Calculated properties

When Mn2ZnGa [P4/mmm] is calculated with r2SCAN meta-GGA, the volume is 14.1 Å³/atom. When NiFeVO₅ [C2/c, monoclinic] is calculated with r²SCAN+U, the volume is 12.0 Å³/atom.